## LiHfON (I41md), temperature: 300, grain: 20, mass of: Li, mass: 1.0
Boltzmann equation in r²SCAN, with Li's mass set to 1 results
κ$_{l}$,avg (T = 300 K, grain size 20 nm, BTE/r2SCAN, mass of one species altered): 3.35 W m⁻¹ K⁻¹

## Al$_{2}$Sn$_{4}$O$_{12}$ (P$\bar{1}$, #2), temperature: 300, grain: 20, mass of: Sn, mass: 28.1
Boltzmann equation in r²SCAN+rVV10, with Sn's mass set to 28.1 results
κ$_{l}$,avg (T = 300 K, grain size 20 nm, BTE/r2SCAN, mass of one species altered): 2.86 W m⁻¹ K⁻¹

## ordered BeSe$_{0.75}$S$_{0.25}$ (P$\bar{4}$m2, #115), temperature: 300, grain: 20, mass of: S, mass: 48.9
Boltzmann equation in r²SCAN+rVV10, with S's mass set to 48.9 results
κ$_{l}$,avg (T = 300 K, grain size 20 nm, BTE/r2SCAN, mass of one species altered): 10.13 W m⁻¹ K⁻¹

## BeMgSi$_{2}$As$_{4}$ (I$\bar{4}$, #82), temperature: 300, grain: 20, mass of: As, mass: 31.0
Boltzmann equation in r²SCAN, with As's mass set to 31 results
κ$_{l}$,avg (T = 300 K, grain size 20 nm, BTE/r2SCAN, mass of one species altered): 5.56 W m⁻¹ K⁻¹